First-principles data

ωB97M-V//ωB97X-D3(BJ) predicts that gaseous Pd(allyl)⁻ (rearranged, anion of: (allyl)palladium) has a ground-state spin multiplicity (2S + 1) of 1.
ωB97M-V//ωB97X-D3(BJ) gives gaseous HfI3⁻ (anion of: hafnium triiodide) (remark: a ground state's spin is unsure; spin-contaminated) a ground-state spin multiplicity (2S + 1) of 1.